Simulation summary

When a pair made of a lithium dopant on a gallium site and an aluminum dopant on a gallium site in monoclinic Ga₂O₃ (charge -1, spin 1/2, on the Ga site with 4 O at a mean 1.84 Å and the Ga site with 6 O at a mean 2.00 Å, about C1 symmetry, nucleus: Ga with 6 O at 1.92 to 2.09 Å, 2.01 Å from the atom with the most spin) is calculated with r2SCAN on HSE06 geometries, the ⁶⁹Ga quadrupole coupling constant is 11.4 MHz and the Voronoi spin population of the atom is -0.007 electrons.
We ran PBEsol on HSE06 geometries on a pair made of a zinc dopant on a gallium site and a boron dopant on a gallium site in wurtzite GaN (No. 186) (charge 0, spin 1/2, about C1 symmetry, nucleus: Ga with 4 N at 1.92 to 1.94 Å, 1.93 Å from the atom with the most spin) and found that its ⁶⁹Ga quadrupole coupling constant is 9.22 MHz and its Voronoi spin population of the atom is -0.001 electrons.